Computed values

Within r2SCAN, a Si DB (back bonds: 2 Si, 1 O) + H near the Al2O3/Si(001) interface (0.6 Å from the bottom Al2O3/Si(001) interface (interface 2), on the Si side) (remark: one site in one model; a lower structure may be missing; the same calculation in HSE06 missed its lab check) is found to have a binding energy (positive if bound) relative to interstitial H 7.9 Å into the Si (Fermi level at the VBM of Si) of 2.27 eV, a binding energy (positive if bound) relative to interstitial H 7.9 Å into the Si (Fermi level at mid-gap of Si) of 2.55 eV and a binding energy (positive if bound) relative to interstitial H 7.9 Å into the Si (Fermi level at the CBM of Si) of 2.14 eV.

Within HSE06, a Si dangling bond (backed by two Si and one O) with added H near the interface of HfO2 on Si(001) (0.5 Å into the Si from interface 1, the upper (001) face of Si against HfO2) (remark: one site in one model; a lower structure may be missing; this method missed its lab check) is found to have a binding energy (positive if bound) relative to interstitial H 7.9 Å into the Si (Fermi level at the VBM of Si) of 1.87 eV, a binding energy (positive if bound) relative to interstitial H 7.9 Å into the Si (Fermi level at mid-gap of Si) of 2.73 eV and a binding energy (positive if bound) relative to interstitial H 7.9 Å into the Si (Fermi level at the CBM of Si) of 2.55 eV.